LDA run on TiHoGe (space group P4/nmm) finished: bulk modulus K = 103 GPa